Relaxed structures from a DFT study of interstitial H near the interface of HfO2 on Ge(001)

They can include metastable forms and reference structures, such as a clean host or a free molecule. Learned potentials proposed many of the starting structures, and made any amorphous part.

A periodic cell (Ge88H5Hf37O86, charge +1), relaxed in r2SCAN:
216
Lattice="11.3521 0 0 0 11.3521 0 -0.0988 -0.4446 27.7928" pbc="T T T"
Ge 11.07 8.849 0.414
Ge 0.416 2.502 0.485
Ge 8.198 5.542 0.507
Ge 5.888 7.976 0.492
Ge 2.71 0.069 0.592
Ge 8.733 0.043 0.661
Ge 5.151 3.262 0.671
Ge 3.347 5.04 0.709
Ge 9.851 7.058 1.655
Ge 7.094 9.824 1.713
Ge 4.238 1.396 1.939
Ge 1.319 9.93 1.939
Ge 10.111 1.441 2.038
Ge 1.504 4.114 1.979
Ge 6.976 4.131 2.04
Ge 4.252 6.928 1.972
Ge 11.312 5.638 3.156
Ge 8.506 8.439 3.233
Ge 5.686 11.241 3.21
Ge 2.79 8.443 3.258
Ge 8.529 2.777 3.354
Ge 2.816 2.689 3.465
Ge 5.682 5.622 3.476
Ge 0.024 11.29 3.484
Ge 7.106 1.28 4.693
Ge 9.938 4.256 4.716
Ge 1.381 6.997 4.664
Ge 9.892 9.823 4.747
Ge 4.248 9.863 4.685
Ge 4.246 4.154 4.808
Ge 7.119 7.079 4.775
Ge 1.428 1.33 4.902
Ge 5.701 2.715 6.142
Ge 2.798 5.6 6.131
Ge -0.015 8.401 6.123
Ge 8.491 -0.099 6.155
Ge 11.328 2.809 6.188
Ge 8.527 5.647 6.173
Ge 5.658 8.469 6.157
Ge 2.874 11.241 6.213
Ge 7.1 4.172 7.547
Ge 4.214 7.023 7.547
Ge 4.301 1.33 7.607
Ge 9.897 1.347 7.569
Ge 1.421 4.211 7.599
Ge 9.946 7.03 7.613
Ge 1.404 9.805 7.56
Ge 7.088 9.866 7.595
Ge -0.019 -0.105 8.95
Ge 5.639 5.584 8.94
Ge 5.697 -0.087 9.031
Ge 2.86 2.773 8.985
Ge 8.511 2.786 8.996
Ge 0.005 5.607 9.021
Ge 2.796 8.402 9.002
Ge 8.529 8.472 9.014
Ge 1.41 1.318 10.326
Ge 7.067 7.012 10.328
Ge 7.115 1.359 10.419
Ge 4.246 4.207 10.443
Ge 9.971 4.167 10.424
Ge 4.229 9.828 10.377
Ge 1.369 7.03 10.478
Ge 9.954 9.882 10.482
Ge 2.805 -0.082 11.748
Ge 8.534 5.664 11.736
Ge 0.037 2.676 11.807
Ge 5.685 2.757 11.825
Ge 5.628 8.378 11.758
Ge 8.577 0.023 11.877
Ge 2.746 5.569 11.874
Ge 0 8.462 11.967
Ge 7.296 4.084 13.127
Ge 7.05 9.907 13.067
Ge 4.164 1.361 13.171
Ge 4.193 6.972 13.236
Ge 1.328 4.135 13.296
Ge 9.894 6.995 13.34
Ge 1.484 9.924 13.328
Ge 10.049 1.339 13.408
Ge 5.906 5.633 14.285
Ge 5.505 -0.186 14.439
Ge 10.82 5.093 14.525
Ge 8.188 8.357 14.533
Ge 9.134 3.283 14.599
Ge 3.179 8.733 14.626
Ge 2.619 2.538 14.678
O 6.753 7.224 14.696
Ge 0.263 0.073 14.889
O 4.374 9.999 15.246
O 1.478 1.329 15.528
H 6.308 0.475 15.577
H 11.266 5.352 15.949
O 5.868 5.184 16.009
O 3.489 2.838 16.154
O 2.559 8.462 16.227
O 7.975 8.804 16.249
O 8.723 3.004 16.318
O 10.879 10.786 16.325
O 3.001 5.635 16.383
O 8.445 5.938 16.654
Hf 6.545 7.117 16.84
O -0.023 7.906 17.023
O 4.925 8.059 17.197
O 4.297 0.539 17.342
Hf 7.46 4.185 17.396
Hf 1.812 6.913 17.422
O 8.054 0.488 17.476
O 5.753 3.023 17.492
Hf 3.955 4.39 17.566
Hf 3.992 9.807 17.56
O 2.057 10.646 17.555
Hf 2.398 1.317 17.683
O 0.228 5.636 17.89
Hf 6.182 1.098 17.954
Hf 0.219 9.708 18.026
O 2.162 3.328 18.143
Hf 8.137 9.807 18.137
Hf 9.797 6.72 18.181
O 6.08 10.271 18.197
O 5.773 5.623 18.36
Hf 9.722 1.522 18.465
O 7.579 7.691 18.514
O 0.471 1.182 18.55
O 9.838 10.875 18.798
O 8.272 5.227 18.932
O 2.746 5.672 18.92
O 1.842 8.322 18.9
O 9.828 8.605 18.857
O 7.992 2.685 18.951
O 10.438 3.453 19.004
Hf 0.879 4.328 19.271
O 3.929 9.888 19.581
O 2.851 1.145 19.758
O 5.736 0.964 19.857
O 4.218 3.75 19.88
Hf 6.738 6.431 19.914
O 0.525 10.192 20.072
O 7.741 10.171 20.122
O 10.246 6.105 20.163
Hf 8.924 3.942 20.38
O 5.937 8.153 20.502
Hf 0.992 0.813 20.622
O 10.033 1.315 20.571
Hf 5.732 10.232 20.573
O 1.121 2.86 20.85
Hf 2.411 9.083 20.758
Hf 4.42 2.073 20.907
Hf 3.398 5.425 20.863
Hf 9.582 10.377 20.922
O 1.238 5.396 21.074
H 11.097 3.249 21.19
O 7.828 5.405 21.298
O 3.333 7.347 21.333
O 5.355 5.773 21.477
O 10.455 3.729 21.827
Hf 10.96 6.762 21.922
O 9.556 8.558 21.892
O 8.045 2.992 22.04
O 4.168 9.54 22.042
O 2.012 10.831 21.971
O 5.417 0.324 22.219
O 0.903 8.306 22.155
O 10.898 -0.116 22.367
O 8.358 0.107 22.357
Hf 5.162 7.757 22.409
O 3.188 1.767 22.483
O 5.348 3.141 22.505
O 3.085 4.396 22.58
Hf 1.13 3.894 22.739
O 6.746 9.209 22.712
Hf 9.644 1.763 22.76
Hf 6.777 4.497 22.764
Hf 3.638 -0.124 23.291
O 9.513 6.403 23.31
O 6.769 6.687 23.369
O 0.349 2.079 23.462
Hf 0.588 9.88 23.459
O 0.557 5.643 23.56
Hf 8.38 8.192 23.632
Hf 6.799 -0.199 23.743
Hf 3.928 3.169 24.029
O 4.6 7.475 24.329
O 2.424 9.888 24.305
O 9.523 3.385 24.384
O 10.32 9.052 24.428
O 9.23 0.954 24.62
O 4.999 10.411 24.607
O 6.668 1.638 24.725
O 1.943 3.688 24.712
O 7.385 4.536 24.722
O 4.894 4.716 24.835
O 3.148 1.375 24.929
O 7.955 9.862 24.892
O 0.266 -0.145 25.145
Hf 9.391 5.368 25.052
Hf 1.16 1.689 25.28
Hf 6.09 6.307 25.304
O 8.149 6.989 25.443
Hf 1.45 5.731 25.491
Hf 8.216 2.456 25.615
O 2.167 7.533 25.646
Hf 3.678 8.875 25.553
Hf 9.691 10.613 25.603
O 10.99 5.746 26.183
O 11.213 2.5 26.643
O 5.233 7.819 26.646
O 8.633 4.119 26.927
H 0.276 8.07 26.878
O 8.48 0.595 26.98
H 5.523 2.434 27.045
O 2.576 5.009 26.97
O 3.374 9.954 27.22
O 1.575 0.896 27.569
O 6.711 6.071 27.589
O 9.841 9.784 27.587

A periodic cell (Ge88H5Hf37O86, charge +1), relaxed in r2SCAN:
216
Lattice="11.3521 0 0 0 11.3521 0 -0.0988 -0.4446 27.7928" pbc="T T T"
Ge 11.041 8.833 0.436
Ge 0.38 2.474 0.47
Ge 5.831 7.96 0.519
Ge 2.666 0.068 0.604
Ge 3.326 5.026 0.646
Ge 8.124 5.535 0.574
Ge 8.716 0.025 0.69
Ge 5.132 3.254 0.685
Ge 9.801 7.06 1.678
Ge 7.062 9.81 1.717
Ge 4.204 1.392 1.94
Ge 1.47 4.121 1.929
Ge 4.189 6.909 1.972
Ge 1.291 9.919 1.953
Ge 10.086 1.438 2.052
Ge 6.926 4.113 2.092
Ge 11.285 5.631 3.144
Ge 5.657 11.238 3.208
Ge 2.757 8.435 3.269
Ge 8.47 8.443 3.251
Ge 2.782 2.707 3.444
Ge 8.506 2.768 3.375
Ge 5.628 5.624 3.492
Ge 0 11.287 3.493
Ge 7.076 1.272 4.698
Ge 9.919 4.255 4.718
Ge 1.347 6.99 4.664
Ge 4.225 9.859 4.684
Ge 4.205 4.151 4.817
Ge 7.084 7.078 4.781
Ge 9.866 9.825 4.755
Ge 1.409 1.34 4.892
Ge 5.677 2.718 6.14
Ge 2.766 5.603 6.135
Ge 11.315 8.4 6.124
Ge 8.469 -0.096 6.159
Ge 11.31 2.812 6.187
Ge 8.506 5.65 6.17
Ge 5.636 8.475 6.162
Ge 2.858 11.25 6.205
Ge 7.082 4.174 7.543
Ge 4.194 7.023 7.541
Ge 1.389 9.811 7.549
Ge 4.283 1.334 7.606
Ge 9.879 1.351 7.565
Ge 1.395 4.217 7.602
Ge 9.928 7.031 7.613
Ge 7.072 9.87 7.597
Ge -0.031 -0.099 8.938
Ge 5.628 5.593 8.935
Ge 5.69 -0.076 9.027
Ge 2.845 2.786 8.976
Ge 8.5 2.794 8.992
Ge -0.016 5.612 9.028
Ge 2.783 8.407 8.99
Ge 8.521 8.48 9.009
Ge 1.395 1.332 10.308
Ge 7.066 7.019 10.319
Ge 7.111 1.369 10.416
Ge 4.235 4.215 10.433
Ge 9.951 4.173 10.434
Ge 4.228 9.827 10.357
Ge 1.363 7.038 10.472
Ge 9.952 9.886 10.474
Ge 2.807 -0.072 11.7
Ge 8.515 5.676 11.745
Ge 5.636 8.39 11.744
Ge 0.033 2.684 11.806
Ge 5.68 2.774 11.813
Ge 8.582 0.03 11.866
Ge 2.749 5.585 11.867
Ge 0.002 8.469 11.963
Ge 4.161 1.357 13.129
Ge 7.255 4.113 13.138
Ge 7.055 9.921 13.059
Ge 4.204 6.995 13.22
Ge 1.325 4.155 13.287
Ge 9.892 7.008 13.34
Ge 1.492 9.964 13.288
Ge 10.03 1.358 13.408
Ge 5.883 5.662 14.33
Ge 5.53 -0.147 14.425
Ge 10.802 5.089 14.515
Ge 8.191 8.376 14.533
Ge 2.628 2.543 14.629
Ge 9.096 3.301 14.584
Ge 3.208 8.788 14.565
O 6.777 7.223 14.733
Ge 0.277 0.098 14.856
O 4.428 10.011 15.242
H 6.316 0.562 15.543
O 1.481 1.358 15.501
H 11.249 5.315 15.944
O 3.572 2.762 16.077
O 5.861 5.228 16.057
O 3.091 5.505 16.192
O 2.62 8.428 16.154
O 8.002 8.809 16.248
O 8.688 3.035 16.286
O 10.988 10.685 16.279
O 8.494 5.94 16.696
Hf 6.644 7.136 16.887
O 0.168 7.754 16.854
Hf 2.003 6.778 17.29
O 4.955 7.977 17.265
O 4.38 0.613 17.43
O 5.847 3.007 17.43
Hf 4.109 4.336 17.441
O 2.217 10.662 17.377
O 8.243 0.5 17.514
Hf 7.555 4.2 17.509
Hf 4.14 9.789 17.536
Hf 2.486 1.305 17.611
Hf 0.532 9.526 17.78
O 0.347 5.616 17.873
O 6.178 10.31 17.876
Hf 6.296 1.109 17.988
O 2.268 3.293 18.071
Hf 9.919 6.816 18.081
Hf 8.237 9.875 18.14
O 5.972 5.584 18.411
O 9.973 8.849 18.376
O 0.456 1.17 18.525
Hf 9.73 1.542 18.614
O 7.714 7.723 18.561
O 3.008 5.633 18.749
O 2.099 8.231 18.728
O 10.433 3.511 18.924
O 7.964 2.68 18.979
O 8.461 5.243 19.035
Hf 0.915 4.227 19.144
O 9.724 -0.269 19.438
O 4.023 9.866 19.582
O 2.841 1.104 19.749
O 4.321 3.635 19.807
O 0.865 10.085 19.769
O 5.78 0.85 19.883
Hf 6.9 6.446 19.965
O 10.365 6.661 20.02
O 7.583 10.033 20.084
Hf 1.019 0.581 20.497
Hf 9.034 3.941 20.521
O 5.943 8.092 20.578
Hf 3.489 5.337 20.715
Hf 2.45 8.964 20.674
Hf 5.679 10.176 20.726
O 9.933 1.924 20.786
H 11.275 2.582 20.826
O 0.933 2.731 20.816
O 1.391 5.293 20.821
Hf 4.448 1.999 20.885
Hf 9.202 10.316 21.234
O 3.342 7.239 21.315
O 7.887 5.431 21.411
O 5.398 5.705 21.493
O 10.506 4.507 21.797
Hf 10.819 6.728 21.925
O 1.995 10.733 21.932
O 0.82 8.303 22.044
O 9.375 8.455 21.977
O 4.124 9.451 22.078
O 10.866 -0.162 22.152
O 8.062 3.075 22.196
O 5.372 0.259 22.302
O 8.218 0.194 22.448
O 3.172 1.67 22.425
O 3.045 4.245 22.385
Hf 5.106 7.657 22.427
O 5.359 3.056 22.481
Hf 1.02 4.021 22.591
Hf 6.704 4.505 22.824
O 6.719 9.213 22.782
Hf 9.547 1.84 22.862
Hf 3.557 -0.173 23.3
O 0.206 2.201 23.367
O 6.722 6.678 23.448
Hf 0.556 9.841 23.356
O 0.787 5.832 23.464
O 9.525 6.432 23.521
Hf 8.301 8.137 23.787
Hf 6.673 -0.244 23.913
Hf 3.83 3.136 23.907
O 2.349 9.803 24.286
O 4.521 7.45 24.359
O 10.281 9.088 24.402
O 9.451 3.37 24.481
O 1.868 3.706 24.59
O 4.849 4.712 24.625
O 9.179 0.935 24.676
O 4.91 10.404 24.676
O 6.614 1.595 24.843
O 7.299 4.521 24.816
O 3.028 1.358 24.864
O 0.231 -0.095 25.002
O 7.925 9.856 24.993
Hf 1.056 1.761 25.173
Hf 9.288 5.337 25.178
Hf 1.452 5.726 25.43
Hf 5.993 6.257 25.35
O 8.043 6.974 25.569
Hf 3.594 8.837 25.598
Hf 9.713 10.613 25.62
Hf 8.164 2.408 25.725
O 2.108 7.527 25.789
O 11.006 5.657 26.139
O 11.157 2.461 26.628
O 5.165 7.791 26.673
O 2.678 4.917 26.838
H 0.223 8.027 26.894
O 8.46 0.603 27.028
O 8.59 4.093 27.015
H 5.537 2.439 27.065
O 3.341 9.958 27.237
O 1.51 0.854 27.565
O 6.611 6.016 27.636
O 9.843 9.795 27.6

A periodic cell (Ge88H5Hf37O86, charge -1), relaxed in r2SCAN:
216
Lattice="11.3521 0 0 0 11.3521 0 -0.0988 -0.4446 27.7928" pbc="T T T"
Ge 0.308 2.416 0.489
Ge 8.129 5.506 0.539
Ge 5.838 7.943 0.497
Ge 11.111 8.723 0.471
Ge 2.632 0.036 0.63
Ge 5.096 3.215 0.645
Ge 3.265 4.969 0.649
Ge 8.801 11.224 0.724
Ge 9.82 6.988 1.686
Ge 7.067 9.757 1.73
Ge 4.193 1.361 1.936
Ge 4.177 6.877 1.929
Ge 1.436 4.057 1.953
Ge 6.915 4.071 2.042
Ge 1.295 9.877 1.997
Ge 10.077 1.367 2.098
Ge 11.284 5.583 3.169
Ge 8.481 8.389 3.249
Ge 5.662 11.213 3.201
Ge 2.774 8.396 3.277
Ge 8.482 2.73 3.364
Ge 2.77 2.654 3.451
Ge 5.624 5.588 3.45
Ge 0.013 11.246 3.537
Ge 7.067 1.246 4.703
Ge 9.908 4.212 4.719
Ge 1.353 6.96 4.67
Ge 4.239 9.829 4.687
Ge 4.201 4.124 4.792
Ge 7.081 7.033 4.766
Ge 9.862 9.784 4.762
Ge 1.421 1.304 4.924
Ge 5.67 2.703 6.133
Ge 2.78 5.577 6.129
Ge 11.32 8.375 6.129
Ge 11.315 2.789 6.194
Ge 8.505 5.62 6.17
Ge 5.654 8.447 6.157
Ge 2.877 11.219 6.223
Ge 8.474 11.233 6.154
Ge 7.074 4.157 7.54
Ge 4.205 7.001 7.534
Ge 4.296 1.322 7.615
Ge 9.884 1.33 7.562
Ge 1.407 4.201 7.602
Ge 9.927 7.014 7.614
Ge 1.393 9.789 7.555
Ge 7.086 9.85 7.594
Ge -0.023 -0.11 8.942
Ge 5.638 5.587 8.942
Ge 5.719 -0.084 9.024
Ge 2.857 2.778 8.986
Ge 8.505 2.785 8.976
Ge 0.004 5.613 9.021
Ge 2.799 8.39 8.981
Ge 8.529 8.472 9.022
Ge 1.405 1.321 10.311
Ge 7.066 7.021 10.338
Ge 4.252 9.814 10.331
Ge 7.139 1.366 10.419
Ge 4.245 4.221 10.444
Ge 9.956 4.175 10.4
Ge 1.38 7.042 10.474
Ge 9.959 9.89 10.489
Ge 2.841 -0.093 11.672
Ge 8.547 5.679 11.733
Ge 0.028 2.703 11.772
Ge 5.701 2.77 11.803
Ge 5.631 8.401 11.764
Ge 8.609 0.048 11.898
Ge 2.755 5.597 11.883
Ge 0.032 8.492 11.967
Ge 4.17 1.352 13.088
Ge 7.292 4.11 13.114
Ge 7.053 9.945 13.071
Ge 1.318 4.148 13.257
Ge 4.186 7.021 13.261
Ge 9.927 7.02 13.331
Ge 1.556 9.964 13.289
Ge 10.102 1.387 13.424
Ge 5.914 5.685 14.257
Ge 5.505 -0.129 14.436
Ge 10.84 5.118 14.529
Ge 8.234 8.399 14.507
Ge 2.703 2.607 14.569
Ge 9.134 3.33 14.585
O 6.817 7.254 14.669
Ge 3.192 8.781 14.678
Ge 0.45 0.183 14.847
O 4.361 10.085 15.258
O 1.657 1.417 15.546
H 6.288 0.571 15.552
O 3.896 3.282 15.591
O 5.867 5.285 15.976
H -0.05 5.367 15.955
O 2.999 5.798 16.203
O 8.078 8.862 16.22
O 11.095 10.737 16.195
O 8.707 3.07 16.274
O 2.533 8.531 16.255
O 8.502 5.983 16.666
Hf 6.631 7.162 16.832
O -0.037 7.898 17.049
O 5.011 8.156 17.126
Hf 4.078 4.518 17.258
O 4.325 0.674 17.435
O 5.8 3.086 17.419
Hf 1.854 6.898 17.439
O 8.06 0.597 17.526
Hf 7.507 4.212 17.465
Hf 4.107 9.885 17.622
O 2.13 10.655 17.621
O 2.41 3.315 17.826
Hf 2.401 1.279 17.942
O 0.319 5.63 17.974
Hf 0.304 9.718 17.951
Hf 6.225 1.23 18.097
Hf 8.134 9.902 18.094
O 6.143 10.383 18.098
Hf 9.866 6.751 18.203
O 5.867 5.705 18.282
O 7.632 7.785 18.511
O 0.482 1.341 18.638
Hf 9.7 1.59 18.607
O 9.94 10.878 18.56
O 2.958 5.648 18.764
O 1.9 8.34 18.889
O 7.979 2.758 18.955
O 10.439 3.514 18.994
O 8.3 5.31 18.959
O 9.941 8.636 19.033
Hf 1.071 4.15 19.224
O 4.048 9.911 19.637
O 2.815 1.18 19.921
Hf 6.762 6.49 19.916
O 5.768 0.929 19.992
O 0.566 10.272 20.011
O 4.787 3.755 20.073
O 10.192 6.183 20.129
O 7.86 10.248 20.117
H 2.65 3.687 20.2
Hf 9.15 4.205 20.467
O 5.984 8.209 20.545
O 9.947 1.214 20.613
Hf 2.44 9.072 20.744
Hf 9.806 10.038 20.687
Hf 3.451 5.303 20.756
Hf 5.837 10.275 20.781
Hf 0.884 0.861 20.855
O 0.821 2.834 20.855
O 1.258 5.42 20.897
Hf 4.458 2.104 21.037
O 7.857 5.565 21.329
O 3.322 7.32 21.253
O 5.37 5.812 21.483
Hf 10.909 6.638 21.944
O 9.426 8.441 21.875
O 8.123 3.11 21.968
O 10.442 4.452 22.009
O 0.818 8.301 22.012
O 4.108 9.554 22.08
O 1.919 10.82 22.064
O 10.732 10.989 22.309
O 5.297 0.363 22.376
Hf 5.064 7.752 22.388
O 3.083 1.799 22.523
O 8.043 0.31 22.565
Hf 0.967 3.942 22.558
O 3.022 4.436 22.578
Hf 9.422 1.65 22.705
Hf 6.758 4.521 22.681
O 6.651 9.307 22.723
O 5.325 3.11 22.75
O 0.227 1.96 23.194
Hf 3.515 -0.106 23.367
O 9.5 6.451 23.449
O 6.691 6.778 23.366
Hf 0.548 9.742 23.425
O 0.762 5.837 23.5
Hf 8.304 8.177 23.641
Hf 6.657 -0.2 23.943
Hf 3.72 3.26 24.056
O 4.502 7.477 24.323
O 2.389 9.716 24.267
O 9.434 3.356 24.447
O 10.292 8.942 24.435
O 1.646 3.65 24.625
O 7.226 4.657 24.615
O 9.499 0.887 24.687
O 4.856 10.45 24.739
O 2.877 1.365 24.934
O 7.956 9.858 24.919
O 6.881 1.527 25.037
O 4.657 4.744 25.025
O 0.325 -0.289 25.12
Hf 0.887 1.681 25.092
Hf 9.215 5.356 25.08
Hf 5.975 6.292 25.268
Hf 1.354 5.699 25.439
O 8.024 7.006 25.501
Hf 3.587 8.822 25.602
Hf 9.751 10.485 25.618
Hf 8.502 2.257 25.825
O 2.129 7.461 25.843
O 10.895 5.687 26.123
O 10.949 2.3 26.657
O 5.198 7.812 26.661
O 8.532 4.096 26.944
O 2.404 4.774 26.928
H 5.483 2.362 27.04
H 0.396 7.929 26.979
O 8.597 0.431 27.06
O 3.296 9.921 27.27
O 1.453 0.822 27.64
O 6.649 6.033 27.648
O 9.89 9.634 27.63

A periodic cell (Ge88H5Hf37O86, charge -1), relaxed in r2SCAN:
216
Lattice="11.3521 0 0 0 11.3521 0 -0.0988 -0.4446 27.7928" pbc="T T T"
Ge 11.022 8.863 0.357
Ge 0.414 2.417 0.469
Ge 5.815 7.989 0.521
Ge 2.684 0.001 0.644
Ge 8.716 0.04 0.616
Ge 3.308 5.004 0.634
Ge 8.091 5.543 0.602
Ge 5.118 3.244 0.665
Ge 9.808 7.078 1.631
Ge 7.065 9.84 1.691
Ge 4.202 1.389 1.939
Ge 1.465 4.102 1.925
Ge 4.163 6.916 1.94
Ge 1.252 9.899 1.949
Ge 10.071 1.441 2.016
Ge 6.896 4.109 2.092
Ge 11.286 5.645 3.109
Ge 2.738 8.434 3.248
Ge 8.482 8.464 3.213
Ge 5.67 11.255 3.197
Ge 8.502 2.777 3.346
Ge 2.787 2.712 3.44
Ge 11.335 -0.052 3.467
Ge 5.608 5.641 3.469
Ge 1.344 6.998 4.644
Ge 4.218 9.872 4.649
Ge 7.085 1.292 4.681
Ge 9.915 4.275 4.679
Ge 7.083 7.099 4.738
Ge 9.866 9.842 4.734
Ge 4.205 4.169 4.803
Ge 1.399 1.349 4.868
Ge 8.486 -0.065 6.132
Ge 5.691 2.744 6.116
Ge 2.774 5.631 6.112
Ge 8.509 5.676 6.134
Ge 11.323 8.424 6.097
Ge 5.641 8.5 6.123
Ge 2.86 -0.083 6.176
Ge 11.313 2.841 6.151
Ge 9.894 1.386 7.541
Ge 7.093 4.205 7.518
Ge 4.204 7.057 7.514
Ge 1.398 9.836 7.529
Ge 7.081 9.904 7.544
Ge 4.29 1.361 7.569
Ge 1.4 4.248 7.559
Ge 9.932 7.062 7.576
Ge -0.015 -0.06 8.917
Ge 2.857 2.83 8.925
Ge 5.642 5.631 8.906
Ge 5.714 -0.042 8.978
Ge 8.522 2.835 8.969
Ge 0.009 5.656 8.982
Ge 2.808 8.451 8.972
Ge 8.528 8.528 8.957
Ge 1.425 1.384 10.266
Ge 7.074 7.085 10.27
Ge 4.271 9.877 10.326
Ge 7.127 1.4 10.378
Ge 9.984 4.232 10.391
Ge 4.236 4.256 10.393
Ge 1.382 7.075 10.438
Ge 9.948 9.927 10.437
Ge 2.874 0.012 11.645
Ge 8.555 5.769 11.668
Ge 5.659 8.432 11.733
Ge 8.581 0.064 11.847
Ge 0.066 2.743 11.76
Ge 5.693 2.817 11.754
Ge 2.778 5.639 11.846
Ge 0.024 8.529 11.906
Ge 7.286 4.191 12.999
Ge 4.22 1.415 13.13
Ge 7.063 9.956 13.074
Ge 4.226 7.045 13.22
Ge 1.572 10.003 13.162
Ge 10.062 1.411 13.336
Ge 1.357 4.206 13.263
Ge 9.924 7.07 13.3
Ge 5.941 5.699 14.272
Ge 5.489 -0.166 14.453
Ge 9.08 3.365 14.45
Ge 10.814 5.137 14.47
Ge 8.235 8.418 14.542
Ge 2.68 2.611 14.625
Ge 3.173 8.815 14.565
Ge 0.384 0.156 14.69
O 6.807 7.279 14.698
O 4.312 10.068 15.223
O 1.54 1.399 15.411
H 6.281 0.493 15.592
H 11.258 5.389 15.901
O 2.221 8.29 15.889
O 5.915 5.234 15.982
O 3.55 2.823 16.127
O 8.467 3.104 16.063
O 11.134 10.676 16.064
O 8.084 8.852 16.26
O 3.137 5.657 16.366
O 8.502 6.011 16.686
Hf 6.559 7.156 16.851
O 4.988 8.259 17.104
O 0.064 7.994 17.318
Hf 7.473 4.21 17.411
Hf 1.973 6.936 17.401
O 2.369 10.724 17.352
O 4.533 0.6 17.523
O 5.752 3.08 17.536
Hf 2.583 1.394 17.618
Hf 4.019 4.4 17.599
O 8.245 0.458 17.657
O 0.347 5.622 17.746
Hf 0.587 9.879 17.8
Hf 4.206 9.89 17.97
Hf 6.421 1.226 18.149
O 2.219 3.356 18.139
Hf 9.905 6.668 18.171
Hf 8.274 9.752 18.205
O 5.794 5.713 18.351
O 0.633 1.082 18.509
O 7.525 7.761 18.504
O 6.295 10.338 18.498
O 10.142 10.614 18.539
O 2.493 8.488 18.672
Hf 9.833 1.373 18.824
O 7.983 2.702 18.766
O 2.837 5.678 18.901
O 10.471 3.333 18.969
O 8.292 5.257 18.973
O 9.783 8.346 19.23
Hf 0.846 4.353 19.261
O 3.024 1.175 19.661
O 4.301 3.7 19.919
O 0.857 10.075 19.906
O 10.416 5.864 20.005
Hf 6.787 6.485 19.953
O 4.16 10.062 19.974
O 6.023 1.059 20.069
O 8.218 10.205 20.224
Hf 9.084 4.049 20.471
Hf 1.281 0.885 20.634
H 9.161 2.121 20.553
O 6.061 8.236 20.605
O 10.502 0.607 20.667
Hf 10.181 9.727 20.702
O 1.093 2.86 20.766
Hf 3.434 5.344 20.849
Hf 2.535 9.071 20.793
Hf 6.279 10.366 20.859
Hf 4.494 2.013 20.975
O 1.331 5.383 20.992
O 3.385 7.299 21.223
O 7.884 5.493 21.355
O 5.388 5.773 21.466
O 10.447 4.359 21.944
O 9.372 8.159 21.912
O 0.616 8.333 21.944
Hf 10.799 6.518 21.971
O 1.732 10.792 22.111
O 7.692 0.288 22.244
O 8.126 3.099 22.219
O 5.172 0.245 22.34
O 3.011 1.679 22.325
Hf 9.379 1.298 22.403
Hf 5.105 7.775 22.424
O 3.823 9.356 22.416
O 5.309 3.116 22.576
Hf 0.933 3.868 22.575
O 3.008 4.345 22.562
O 10.284 10.646 22.65
O 6.614 9.272 22.748
Hf 6.79 4.502 22.77
O 0.102 1.969 23.186
Hf 3.409 -0.161 23.364
O 6.713 6.677 23.426
O 0.715 5.796 23.495
O 9.492 6.333 23.558
Hf 0.432 9.657 23.563
Hf 8.329 8.102 23.707
Hf 6.583 -0.127 23.943
Hf 3.789 3.193 24.003
O 4.557 7.452 24.371
O 8.961 0.955 24.453
O 2.228 9.858 24.491
O 1.701 3.646 24.593
O 10.228 8.865 24.647
O 9.637 3.485 24.706
O 4.822 10.453 24.738
O 2.886 1.382 24.834
O 7.308 4.469 24.756
O 6.455 1.68 24.877
O 4.747 4.681 24.889
O 7.84 9.844 24.867
O 0.086 -0.133 25.052
Hf 0.878 1.745 25.052
Hf 9.324 5.368 25.282
Hf 5.985 6.273 25.341
Hf 1.414 5.698 25.428
Hf 9.555 10.645 25.514
Hf 8.142 2.528 25.56
O 7.982 6.977 25.569
Hf 3.604 8.853 25.589
O 2.139 7.474 25.747
O 11.017 5.755 26.253
O 11.148 2.392 26.657
O 5.177 7.797 26.673
O 8.453 0.582 26.93
O 2.58 4.827 26.853
H 0.286 8.073 26.857
O 8.509 4.106 27.038
H 5.515 2.411 27.054
O 3.394 9.85 27.339
O 9.799 9.79 27.538
O 1.518 0.769 27.631
O 6.593 6.038 27.689
